DFT results

Calculations on heavily doped SiGe (F-43m) with 1.56% substitution of Si by S ([S] = 3.7×10²⁰ cm⁻³) (ordered alloy, periodic array of neutral dopants, at the undoped r2SCAN lattice, site symmetry -43m, no spin-orbit coupling) with HSE06 on r2SCAN geometries (remark: not checked against measurements; another form is close in energy, and other methods may prefer it; its carriers are neither clearly free nor bound) yield a computed average in-gap impurity band energy relative to the VBM of 0.80 eV, a computed lower edge of the in-gap impurity band relative to the VBM of 0.41 eV, a computed highest energy of the in-gap dopant band relative to the VB edge of 0.94 eV, a proportion of in-gap impurity band states occupied by electrons of 98 %, a S character of the in-gap impurity band of 12 % and a contribution from the neighbours of S to the impurity band in the band gap of 39 %.
Calculations on MgZnO2 (Pmc21) with Sb on 3.12% of the Zn sites (6.6×10²⁰ cm⁻³) (ordered alloy, periodic array of neutral dopants, at the undoped r2SCAN lattice, site symmetry m, no spin-orbit coupling) with LAK on r2SCAN geometries (remark: not checked against measurements; another form is close in energy, and other methods may prefer it) yield a computed average in-gap impurity band energy relative to the VBM of 1.27 eV, a computed lower edge of the in-gap impurity band relative to the VBM of 1.18 eV, a computed highest energy of the in-gap dopant band relative to the VB edge of 1.30 eV, a proportion of in-gap impurity band states occupied by electrons of 100 %, a Sb character of the in-gap impurity band of 30 % and a contribution from the neighbours of Sb to the impurity band in the band gap of 56 %.
With TASK on r2SCAN geometries, we obtain for 4H-SiC (P63mc) with S on 6.25% of the C sites (3.0×10²¹ cm⁻³) (periodic array of neutral dopants, site beside 4 Si (hexagonal), at the undoped r2SCAN lattice, site symmetry 3m, no spin-orbit coupling) (remark: not checked against measurements; the structure may be peculiar to so small a cell; another form is close in energy, and other methods may prefer it) a computed average in-gap impurity band energy relative to the VBM of 1.43 eV, a computed lower edge of the in-gap impurity band relative to the VBM of 0.28 eV, a computed highest energy of the in-gap dopant band relative to the VB edge of 2.00 eV, a proportion of in-gap impurity band states occupied by electrons of 100 %, a S character of the in-gap impurity band of 8 % and a contribution from the neighbours of S to the impurity band in the band gap of 38 %.
Calculations on MgZnO2 (Pmc21) with Hf on 6.25% of the Zn sites (1.3×10²¹ cm⁻³) (ordered alloy, periodic array of neutral dopants, at the undoped r2SCAN lattice, no spin-orbit coupling) with DFT-r2SCAN (remark: not checked against measurements) yield a computed average in-gap impurity band energy relative to the VBM of 2.80 eV, a computed lower edge of the in-gap impurity band relative to the VBM of 2.32 eV, a computed highest energy of the in-gap dopant band relative to the VB edge of 2.91 eV, a proportion of in-gap impurity band states occupied by electrons of 100 %, a Hf character of the in-gap impurity band of 3 % and a contribution from the neighbours of Hf to the impurity band in the band gap of 2 %.
Calculations on diamond (Fd-3m) with Te_C defects at a concentration of 1.4×10²¹ cm⁻³ (site fraction 0.781%) (periodic array of neutral dopants, at the undoped r2SCAN lattice, site symmetry 3m, no spin-orbit coupling) with DFT-r2SCAN (remark: not checked against measurements; another form is close in energy, and other methods may prefer it) yield a computed average in-gap impurity band energy relative to the VBM of 3.66 eV, a computed lower edge of the in-gap impurity band relative to the VBM of 3.37 eV, a computed highest energy of the in-gap dopant band relative to the VB edge of 3.84 eV, a proportion of in-gap impurity band states occupied by electrons of 100 %, a Te character of the in-gap impurity band of 35 % and a contribution from the neighbours of Te to the impurity band in the band gap of 31 %.
With LAK on r2SCAN geometries, we obtain for BP (F-43m) with a substitutional magnesium concentration of 1.3×10²¹ cm⁻³ (3.12% of the boron sublattice) (periodic array of neutral dopants, at the undoped r2SCAN lattice, no spin-orbit coupling) (remark: not checked against measurements; its carriers are neither clearly free nor bound; the valence band edge is ill-defined) a computed average in-gap impurity band energy relative to the VBM of 0.11 eV, a computed lower edge of the in-gap impurity band relative to the VBM of -0.06 eV, a computed highest energy of the in-gap dopant band relative to the VB edge of 0.37 eV, a proportion of in-gap impurity band states occupied by electrons of 60 %, a Mg character of the in-gap impurity band of 4 % and a contribution from the neighbours of Mg to the impurity band in the band gap of 30 %.
With TASK on r2SCAN geometries, we obtain for Si-doped Zn$_2$SnO$_4$ (P$_{4122}$), 12.5% Si_Zn, 3.1×10²¹ cm⁻³ (periodic array of neutral dopants, site beside 4 O, at the undoped r2SCAN lattice, site symmetry 1, no spin-orbit coupling) (remark: not checked against measurements; the host is distorted throughout the cell) a computed average in-gap impurity band energy relative to the VBM of 2.47 eV, a computed lower edge of the in-gap impurity band relative to the VBM of 1.68 eV, a computed highest energy of the in-gap dopant band relative to the VB edge of 2.77 eV, a proportion of in-gap impurity band states occupied by electrons of 100 %, a Si character of the in-gap impurity band of 2 % and a contribution from the neighbours of Si to the impurity band in the band gap of 17 %.
With LAK on r2SCAN geometries, we obtain for Ge-doped Zn$_2$SnO$_4$ (P$_{4122}$), 6.25% Ge_Zn, 1.5×10²¹ cm⁻³ (periodic array of neutral dopants, site beside 4 O, at the undoped r2SCAN lattice, site symmetry 2, no spin-orbit coupling) (remark: not checked against measurements; another form is close in energy, and other methods may prefer it) a computed average in-gap impurity band energy relative to the VBM of 1.85 eV, a computed lower edge of the in-gap impurity band relative to the VBM of 1.37 eV, a computed highest energy of the in-gap dopant band relative to the VB edge of 1.94 eV, a proportion of in-gap impurity band states occupied by electrons of 100 %, a Ge character of the in-gap impurity band of 29 % and a contribution from the neighbours of Ge to the impurity band in the band gap of 45 %.